First-principles data

We ran PET-MAD-S 1.6 (machine-learned potential) on Ga8P2As4BiSb (I-42m) and found that its ΔHf is -0.34 eV/atom.